Calculated properties

Formula  Space group  Functional  Result
triclinic CoPaTe₂  P1, triclinic  r2SCAN+SOC  VB spin splitting 220 meV; linear-in-k valence-band spin-splitting parameter 0.98 eV Å; spin splitting of the conduction band 100 meV
orthorhombic SrZnOS  Pca2₁, orthorhombic  r2SCAN+SOC  VB spin splitting 0.00 meV; spin splitting of the conduction band 0.00 meV
monoclinic Na₄Ga₂S₅  P2₁/c, monoclinic  r2SCAN+SOC  VB spin splitting 0.00 meV; linear-in-k valence-band spin-splitting parameter 0.00 eV Å; spin splitting of the conduction band 0.00 meV; spin-splitting parameter α of the conduction band 0.00 eV Å
triclinic C₁₃H₁₆N₂S  P-1, triclinic  r2SCAN+SOC  VB spin splitting 0.00 meV; linear-in-k valence-band spin-splitting parameter 0.00 eV Å; spin splitting of the conduction band 0.00 meV; spin-splitting parameter α of the conduction band 0.00 eV Å
triclinic C₁₁H₈Br₂  P-1, triclinic  r2SCAN+SOC  VB spin splitting 0.00 meV; linear-in-k valence-band spin-splitting parameter 0.00 eV Å; spin splitting of the conduction band 0.00 meV; spin-splitting parameter α of the conduction band 0.00 eV Å
Y2SiI2  R-3m  r2SCAN+SOC  VB spin splitting 0.00 meV; linear-in-k valence-band spin-splitting parameter 0.00 eV Å; spin splitting of the conduction band 0.00 meV; spin-splitting parameter α of the conduction band 0.00 eV Å
orthorhombic La₂TiVN₅  Cmc2₁, orthorhombic  r2SCAN+SOC  VB spin splitting 0.00 meV; linear-in-k valence-band spin-splitting parameter 0.08 eV Å; spin splitting of the conduction band 0.00 meV
monoclinic AlTaS₄  P2/m, monoclinic  r2SCAN+SOC  VB spin splitting 0.00 meV; linear-in-k valence-band spin-splitting parameter 0.00 eV Å; spin splitting of the conduction band 0.00 meV; spin-splitting parameter α of the conduction band 0.00 eV Å
tetragonal RbLi₂AgBr₄  I-42m, tetragonal  r2SCAN+SOC  VB spin splitting 0.00 meV; spin splitting of the conduction band 0.00 meV
orthorhombic CuScSnTe₃  Cmcm, orthorhombic  r2SCAN+SOC  VB spin splitting 0.00 meV; linear-in-k valence-band spin-splitting parameter 0.00 eV Å; spin splitting of the conduction band 0.00 meV; spin-splitting parameter α of the conduction band 0.00 eV Å
orthorhombic LiAlP₄O₁₂  Pbcn, orthorhombic  r2SCAN+SOC  VB spin splitting 0.00 meV; linear-in-k valence-band spin-splitting parameter 0.00 eV Å; spin splitting of the conduction band 0.00 meV; spin-splitting parameter α of the conduction band 0.00 eV Å
triclinic C₁₀H₄Cl₂N₂S  P-1, triclinic  r2SCAN+SOC  VB spin splitting 0.00 meV; linear-in-k valence-band spin-splitting parameter 0.00 eV Å; spin splitting of the conduction band 0.00 meV; spin-splitting parameter α of the conduction band 0.00 eV Å
C21H16N2O  Cc  r2SCAN+SOC  VB spin splitting 0.00 meV; spin splitting of the conduction band 0.00 meV
C6H2Br2N2O  P212121  r2SCAN+SOC  VB spin splitting 14 meV; spin splitting of the conduction band 0.00 meV
tetragonal Sr₅Bi₃H  I4/mcm, tetragonal  r2SCAN+SOC  VB spin splitting 0.00 meV; linear-in-k valence-band spin-splitting parameter 0.00 eV Å; spin splitting of the conduction band 0.00 meV; spin-splitting parameter α of the conduction band 0.00 eV Å
monoclinic C₁₅H₁₂ClN₃O₅  P2₁, monoclinic  r2SCAN+SOC  VB spin splitting 0.00 meV; spin splitting of the conduction band 0.00 meV